Simulation summary

At the r2SCAN level, a substitutional Al impurity at the Si site next to a substitutional O impurity at the C site in 4H-CSi [P6<sub>3</sub>mc] (4H polytype, charge +1, on the Si site with 4 C at 1.88 to 1.89 Å and the C site with 4 Si at 1.88 to 1.90 Å, atom: O with 3 Si at 1.95 to 1.97 Å and 1 Al at 2.07 Å, part of the defect) shows a ground-state q<sub>Bader</sub>(O) of -1.70 e.
At the PW6B95-D3(BJ)//ωB97X-D3(BJ) level, an intermediate of the gas-phase ligand exchange Ir(acac)(CO)2 + GeH4 → IrH(CO)2 + GeH3OC(CH3)(CHC(CH3)(O)) (singlet, whose only reacting bonds are the old Ir-O and the new Ir-H, off the path; acac: acetylacetonate) (remark: not checked against measurements) shows a ΔH(298 K) relative to separated reactants of -20.8 kJ mol⁻¹.
According to HSE06-D3(BJ)//r2SCAN+rVV10, the etch step (*Ge)2(*SiH)Ge• + HBr(g) → (*Ge)2(*SiH)GeBr + H(g) (the dangling bond taking Br from HBr) on (100)-oriented Si<sub>0.5</sub>Ge<sub>0.5</sub> with a 2×1 surface whose dimer atoms each carry one H (supercell cross-section 1.22 nm²) (remark: its k-points omit Γ, so the gap may be too wide; one random arrangement of the alloy) has a theoretical E<sub>g</sub> of the thin slab before reaction, surface states included of 1.24 eV, an E<sub>HOMO</sub> − E<sub>vac</sub> of the slab before reaction of -5.15 eV, an E<sub>LUMO</sub> − E<sub>vac</sub> of the slab before reaction of -3.92 eV, a theoretical electronic band gap of the thin slab model at the end of the step, including surface states, with any evolved gas removed of 2.05 eV, a slab HOMO energy vs. vacuum after reaction, with any gas-phase product removed of -5.59 eV and a lowest unoccupied eigenvalue of the reacted slab, referenced to the vacuum level, with no gas-phase products present of -3.54 eV.
At the r2SCAN molecular dynamics level, a primary O recoil in HfO<sub>2</sub> (monoclinic baddeleyite, a < b < c, β = 99°, PKA site CN = 3 (Hf), N = 192 atoms, T = 0 K, recoil angle ≈ 3° to [001] and 69° to a bonded neighbor's direction, O atom 2.6 Å ahead at impact parameter 1.0 Å) (remark: not checked against measurements) shows a stored defect energy after relaxation (24.8 eV PKA) of 5.08 eV.
According to PBEsol on rescaled r2SCAN geometries, a free-standing 1.84 nm thick (100) film of NbP [I41md] (11 atomic layers, 300 K, current along [010]) (remark: not checked against measurements; functionals differ widely on its moments; very sensitive to the Fermi level) has a Sharvin conductance per unit width with E<sub>F</sub> shifted by -0.2 eV of 8.00 G₀/nm, a Sharvin conductance per unit width with E<sub>F</sub> shifted by -0.1 eV of 6.72 G₀/nm, a Sharvin conductance per unit width with E<sub>F</sub> shifted by +0.1 eV of 4.90 G₀/nm and a Sharvin conductance per unit width with E<sub>F</sub> shifted by +0.2 eV of 4.99 G₀/nm.
At the r2SCAN+rVV10 level, the band of the torsion of OH bonded to Zr (mixed with the bend of OH bonded to Hf and Zr; one mode per cell) at the reacting site after the step O-HfCl3* + H2O → O-HfCl2(OH)* + HCl (earlier: HfCl4 binds at O-H and loses Cl as HCl) on OH-terminated monoclinic ZrO<sub>2</sub>(-111) (4.5 bridging OH nm⁻²) (supercell cross-section 1.3 nm²) (remark: the product may have lower forms) shows a contribution of the assigned motion to the band of 60 %.
At the RPBE on r2SCAN geometries level, Li diffusing interstitially in N<sub>3</sub>Ta<sub>4</sub> [I4/mmm] (NaCl-derived structure with ordered structural vacancies) (remark: not checked against measurements) shows an E<sub>m</sub> in the (001) plane of 1.56 eV, a 3D migration barrier of 2.37 eV and a formation energy of the highest transition state for Li migration, referenced to bulk Li of 5.34 eV.
At the r2SCAN with half a core hole level, an O atom (neighbours In at 2.06 Å (which has 5 O), In at 2.12 Å (6 O), In at 2.35 Å (6 O)) in amorphous In2O3 (defect-free, quenched sample 5, 1 eV broadening, energy scale calibrated to ZnO's measured peak) (remark: such values missed their lab check; a learned potential made the glass) shows a photon energy at which the O K-edge absorption cross section first reaches 0.25 Mb of 530.36 eV, an absorption-weighted mean photon energy ⟨E⟩ at the O K edge from 528 to 548 eV of 538.36 eV, an O K-edge XANES peak energy (peak 1 of 3) of 532.3 eV, an O K-edge photoabsorption peak location (no. 2 of 3) of 535.5 eV and an energy of the 3rd of 3 peaks in the O K-edge XAS spectrum of 538.9 eV.
At the ωB97X-D3(BJ) level, the gas-phase abstraction Ru(MeCp)2 + Cl → Ru(cyclo[C(CH2)CHCHCHCH])(MeCp) + HCl shows an entropy of reaction at 298 K and 1 bar of 30.1 J/(mol K) and a ΔZPVE from reactants to products of -18.7 kJ mol⁻¹.
At the r2SCAN level, Sn at the Σ11 (113)[1-10] symmetric tilt grain boundary in bcc Mo (solute on the Mo site 1.3 Å away from the interface plane, boundary area of 0.99 nm² per solute atom) (remark: this method missed its lab check) shows a segregation energy relative to a substitutional site in bulk Mo (negative = favorable segregation) of -0.44 eV.
At the r2SCAN+rVV10 level, the reaction Ge-Se + H2S → Ge-SH + H-Se of one molecule with one Ge-Se bond in amorphous GeSe2 (at one 2.44 Å bond picked for a low transition state, with the attacked Ge bonded to 2 Se, and the leaving Se to 2 Ge at an angle of 94° to the bond) (remark: this method missed its lab check on reaction energies; a learned potential made the glass; the attacked bond doesn't fully break) shows a G(products) − G(reactants) at 25 °C with each gas at 1 bar of 0.71 eV, a G(products) − G(reactants) at 400 °C with each gas at 1 bar of 1.29 eV and a G(products) − G(reactants) at 900 °C with each gas at 1 bar of 1.99 eV.
At the level of a mean-field microkinetic model on rev-vdW-DF2 (worse than guessing on published processes), thermal-mode ALD of NiAl, step 1 Ni(CO)<sub>4</sub>, step 2 Al(CH<sub>3</sub>)<sub>3</sub>, step 3 H<sub>2</sub>, on the NiAl(110) growth surface with both Al and Ni in the terminating layer (doses: 10 Pa for 2 s then 100 Pa for 10 s then 100 Pa for 10 s, with 5 s purges) (remark: this model missed its lab check; growth from the precursor alone may be false; the model has no sink for the precursor's carbon, so any that stays limits growth; unlimited, CVD-like growth from an endless supply of gas, off the film's composition, with solid C favoured) shows a net Al growth per cycle at 400 °C of 29 atoms/nm² and a net Ni growth per cycle at 400 °C of 160000 atoms/nm².
According to r2SCAN+rVV10, an upper-layer-shifted SnSSe/PtSe<sub>2</sub> bilayer, 5/12 of the long diagonal from AbC CaB, with SnSSe on top ordered S-Sn-Se from the bottom (ABC notation read from the bottom, anion planes capitalized, common strained lattice, AbC AbC reached at 1/3) (remark: not checked against measurements) has a relative stacking energy (AbC AbC taken as zero) of 12.61 meV per unit cell, an interlayer spacing d (between the facing atomic planes) of 3.059 Å and a potential step ΔV (upper minus lower vacuum) of 338.8 mV.
According to transition-state theory with Eckart tunneling on ωB97M-V//ωB97X-D3(BJ), the ligand-exchange channel leading from SiH<sub>2</sub>(CH<sub>3</sub>)(N(CH<sub>3</sub>)<sub>2</sub>) + Al(CH<sub>3</sub>)<sub>3</sub> to SiH(CH<sub>3</sub>)<sub>2</sub>(N(CH<sub>3</sub>)<sub>2</sub>) + AlH(CH<sub>3</sub>)<sub>2</sub> in the gas phase (remark: not checked against measurements) has a common logarithm of the high-pressure limiting rate coefficient in cm³ molecule⁻¹ s⁻¹ at 100 °C of -23.7, a common logarithm of the high-pressure limiting rate coefficient in cm³ molecule⁻¹ s⁻¹ at 200 °C of -22.0, a common logarithm of the high-pressure limiting rate coefficient in cm³ molecule⁻¹ s⁻¹ at 300 °C of -20.8 and a common logarithm of the high-pressure limiting rate coefficient in cm³ molecule⁻¹ s⁻¹ at 400 °C of -20.0.
At the harmonic transition-state theory on r2SCAN+rVV10//rev-vdW-DF2 level, Al(CH<sub>3</sub>)* + H* → CH<sub>4</sub>* + Al* on Ni<sub>2</sub>Al<sub>3</sub>(10-11) (Al termination) (remark: the same calculation in rev-vdW-DF2 missed its lab check on barriers) shows a base-10 logarithm of the per-site forward rate constant in s⁻¹ at 200 °C and unit coverages of -7.2, a base-10 logarithm of the per-site forward rate constant in s⁻¹ at 300 °C and unit coverages of -3.7, a base-10 logarithm of the per-site forward rate constant in s⁻¹ at 400 °C and unit coverages of -1.2 and a 300 °C reverse rate constant per site at unit coverages, log10(k/s⁻¹) of -1.5.
At the r2SCAN level, an O atom (bonded to 3 Ga; 2.63 Å from the defect) at an O vacancy holding one H (charge +1; as H on metal; the missing O was bonded to 3 Ga; nearest metals Ga at 1.7 Å, Ga at 2.1 Å, Ga at 2.2 Å, Ga at 3.4 Å and Ga at 3.6 Å) in amorphous In-Ga oxide (In:Ga = 1:5) (remark: such values missed their lab check; a learned potential made the glass; the structure isn't a minimum in HSE06) shows a ¹⁷O quadrupole coupling constant (C_Q) of 5.73 MHz and an asymmetry parameter of the nuclear quadrupole interaction of 0.32.